[LDA] B2AsSb (#160): E_f = 0.24 eV per atom
[PBEsol] Al3B2As4Sb (#160): atomic volume = 20.0 Å^3/atom
[HSEsol] face-centered cubic gold: mean density of states in a window of roughly ±0.4 eV centred on EF = 0.235 states/eV per atom
[HSE06+D3] C2H6Zn (P21/c), at 0.5 GPa: calculated Eg = 5.55 eV
[HSE06] LaHgPO (#129): atomic volume = 19.9 Å^3/atom
[HSE06] PrAuGe (#186): net magnetic moment μ = 0.67 μ_B/atom
[HSE06] InAl3P2Sb2 (#8), shear strain of +0.75% between the [010] and [001] directions: calculated Eg = 1.32 eV
[r2SCAN] Zr4B2SbS (#187): atomic volume = 17.8 Å^3/atom
[r2SCAN] SrMgAg2In2 (#164), shear strain of +3% between the [1-100] and [0001] directions: calculated Eg = 0.00 eV
[PBEsol] KAgPtF6 (#149): G_Hill = 8.13 GPa, isotropic Young's modulus in the Voigt–Reuss–Hill (VRH) scheme = 21.79 GPa, C11 = 49.57 GPa, C12 = 34.84 GPa, C13 = 15.19 GPa
[PBEsol] K2AcLaO4 (#10): electron effective mass m* = 0.47 m0
[PBEsol+DMFT] D019 Fe3Ga, +0.8% isotropic strain within the (10-10) plane: largest persistent d-electron local moment in the paramagnet = 1.582 Bohr magnetons, largest instantaneous d-shell magnetic moment = 2.230 Bohr magnetons